Compound & System & Functional & Result \\
\hline
lone Sr atom on a substrate-free h-BN monolayer with a four-atom hole left by taking out one N and its three nearest neighbours & at the lowest-energy site & r2SCAN+rVV10 & d_⊥ from the sheet mid-plane 0.51 Å; Bader charge of Sr 1.64 e; μ_Sr (Hirshfeld) 0.06 Bohr magnetons; spin moment of the whole cell (N↑ − N↓) 4 Bohr magnetons; distance of closest approach between Sr and N atoms 2.58 Å; distance of closest approach between Sr and B atoms 2.90 Å \\
isolated Au atom on suspended pristine graphene & TS for passing through the sheet & r2SCAN+rVV10 & d_⊥ from the sheet mid-plane 0.86 Å; Bader charge of Au 0.45 e; μ_Au (Hirshfeld) 0.09 Bohr magnetons; spin moment of the whole cell (N↑ − N↓) 1 Bohr magnetons; distance of closest approach between Au and C atoms 2.01 Å; ΔE_def(sheet) 14.49 eV \\